First-principles data

Formula, System, Theory, Remark, Change in adsorption energy from the clean surface (positive if weaker) [eV]
HCOO adsorbed on the Ru(0001) surface at an ethylbenzene precoverage of 1.3 nm⁻², "1.59 nm² cell, PhEt: ethylbenzene", rev-vdW-DF2, this method missed its lab check on clean surfaces; the clean surface's cell may differ in width, -0.08